Computed values

## RbCs₃Br₄ (Cmmm, no. 65), uniaxially strained by +3% along [001]
DFT (r2SCAN) results
longest Cs–neighbour distance in the first coordination sphere: 3.698 Å
average Poisson strain: -1.100 %